Computed values

Within r2SCAN+rVV10, rhombohedral Cs₂K₂HgAs₂ [No. 166] is found to have an energy offset between the first and second valence bands of 0.31 eV.
monoclinic Sr₃Mg₇Pt₄ [No. 12] was studied in DFT (r2SCAN), where its unscreened free-carrier plasma energy ħω_p equals 3.70 eV, its minimum unscreened ħω_p over polarizations equals 3.30 eV, its lowest bulk plasmon energy equals 7.57 eV, its localised surface plasmon Q factor (−ε1/ε2) for 633 nm light equals 0.77, its solar absorptance of an opaque sample equals 33 % and its visible light transmittance of a 10 nm film equals 34 %.
Within DFT (r2SCAN), SmCoIn5 [P4/mmm] is found to have a ħω_p of 4.39 eV, a square root of the mean-square Fermi velocity of 7.44 ×10⁵ m/s, an interconnect figure of merit ρλ of 19.4 ×10⁻¹⁶ Ω m², a minimum plasma frequency of 3.42 eV, a plasma frequency along the direction where it is highest of 4.81 eV and a resistivity–mean free path product along the best axis of 16.3 ×10⁻¹⁶ Ω m².
orthorhombic YAuIn₂ [No. 63] was studied in DFT (r2SCAN), where its In 5p orbital occupancy per atom equals 2.3 and its indium 5p band centre (filled states only, Fermi level at zero) equals -3.36 eV.
Within r2SCAN+rVV10, monoclinic AuScSnTe₃ [No. 11] is found to have a bulk modulus B0 of 34 GPa.
Within DFT (r2SCAN), Y2TaRuSi2 [P-4m2] is found to have a ħω_p of 2.79 eV, a square root of the mean-square Fermi velocity of 3.23 ×10⁵ m/s, an interconnect figure of merit ρλ of 21.9 ×10⁻¹⁶ Ω m², a minimum plasma frequency of 1.67 eV, a plasma frequency along the direction where it is highest of 3.21 eV and a resistivity–mean free path product along the best axis of 17.1 ×10⁻¹⁶ Ω m².
Within r2SCAN+rVV10, monoclinic KGeBrF₂ [No. 11] is found to have an average QTAIM atomic volume of K of 20.6 Å³, an average QTAIM atomic volume of Ge of 20.1 Å³, an average QTAIM atomic volume of Br of 38.7 Å³ and an average QTAIM atomic volume of F of 16.8 Å³.
Within DFT (r2SCAN), monoclinic Sr₈ZnGa₂ [No. 12] is found to have an elastic modulus c44 of 16.4 GPa, an elastic modulus c55 of 6.6 GPa, an elastic modulus c66 of 18.1 GPa, an elastic modulus c15 of -3.4 GPa, an elastic modulus c25 of -0.4 GPa and an elastic modulus c35 of -1.8 GPa.